Calculated properties

* diffusion of the interstitial H along the coincidence interface of Al-terminated θ-CuAl2(001) with O-terminated α-quartz SiO2(0001), periodic interface cell with 3:5 surface cells, 15° between the lattices, SiO₂ strain 3.5% × -0.4%: RPBE (remark: the same calculation in r2SCAN missed its lab check; an idealized interface) segregation energy from the same defect in bulk CuAl2 (negative if bound) -0.62 eV
* diffusion of the interstitial N along the coincidence interface of Al-terminated θ-CuAl2(001) with TiN(001), matched at 1:4 surface cells, rotated by 0°, TiN strained by 0.3% and 0.3%: r2SCAN (remark: this method missed its lab check; an idealized interface) segregation energy from the same defect in bulk CuAl2 (negative if bound) 0.03 eV
* diffusion of the Cu vacancy along the coincidence interface of Al-terminated θ-CuAl2(001) with N-terminated WC-type TaN(0001), periodic interface cell with 3:15 surface cells, 15° between the lattices, TaN strain 0.1% × -3.7%: PBEsol (remark: the same calculation in r2SCAN missed its lab check; an idealized interface) segregation energy from the same defect in bulk CuAl2 (negative if bound) -0.66 eV